HSE06 run on In7AlAs2Sb6 (space group Pm), lattice parameters set to Ga7AlAs2Sb6 values (remark: doubtful: the cells may differ in a second way, such as a distortion that only some of them made, so their differences needn't come from the stated change) finished: theoretical band gap = 0.77 eV